Computed values

1. MoOCl3* → MoCl3* + O* on Mo(110) precovered with 10.7 NH/nm², 1.12 nm² of surface per periodic cell: harmonic transition-state theory on rev-vdW-DF2 (remark: this method missed its lab check on clean surfaces' barriers; the layer rearranges into a higher form than its reference, and a lower one may exist; may be too fast, as any rise to the separated fragments isn't counted; further bonds break past the saddle) common logarithm of the reaction probability per surface collision from the gas phase at 300 °C, layer blocking not included 0.0